Computed values

crystal & symmetry & system & functional & remark & result \\
\hline
Mg4Pd3In & P4/mmm & Ag dopant on a Mg site (AgMg), on 1 of 16 sublattice sites & TM & - & density of states within about 0.4 eV of the Fermi level 0.337 states/eV per atom \\
BaAg2Al & - & (11-20) thin film, ~11 Å thick, indexed on the ordered crystal's axes & DFT-PBEsol & - & work function 3.35 eV \\
Cs2KNiF6 & Fm-3m & Ba dopant on a Cs site (BaCs), on 1 of 8 sublattice sites & r2SCAN+rVV10 & - & substitution energy -3.99 eV \\
Ge9C & - & (010) thin film, thickness ≈ 8 Å, Si substituted for the outermost Ge & DFT-PBEsol & - & mean distance to the nearest neighbour 2.243 Å; height between the outermost atoms 6.798 Å; distance from a replaced site to the nearest atom of the rest of the film 2.406 Å \\
Ti2FeCoSb2 & R3m & - & DFT-r2SCAN & doubtful & magnetic moment 0.17 μB/atom \\
Ni4AgS8 & F-43m & (001) facet, film thickness 14.4 Å & MS-B86bl & - & density of states within about 0.2 eV of the Fermi level 0.380 states/eV per atom \\
BaPtGa & P213 & (001) facet, film thickness 13.6 Å & HISS & doubtful: it includes the strain energy of another functional's geometry & surface energy 0.78 J/m2 \\
UOS & P4/nmm & As substituting for S, 1 in 8 & optPBE-vdW & doubtful: it includes the strain energy of another functional's geometry & substitution energy 2.07 eV \\
Ta2MnFe7Cd2 & Pm & - & DFT-PBEsol & - & density of states within about 0.4 eV of the Fermi level 0.808 states/eV per atom; spin polarisation near the Fermi level 1.26 %; largest spin moment on one atom 1.762 μB; energy of mixing from TaFe4Cd and TaMn4Cd in the F-43m structure 0.377 meV/atom \\
La2IrNi4Sb3 & P-4m2 & neutral La vacancy (VLa), 30-site supercell, all Δμ = 0 relative to the elemental phases & GAM & doubtful: it includes the strain energy of another functional's geometry & formation energy 3.41 eV \\
Ga2AlN2P & Imm2 & neutral Al-on-P antisite defect (AlP), 30 atoms per supercell & DFT-r2SCAN & - & calculated widest gap near the Fermi level 0.912 eV; calculated gap between filled and empty levels 0.912 eV \\
FeIr4Al3 & P4/mmm & neutral Al vacancy (VAl) (site 3 of 3), 32 atoms per supercell & PBEsol+DMFT & - & largest lasting moment of a d shell in the paramagnet 2.937 μB; largest instantaneous moment of a d shell 3.077 μB \\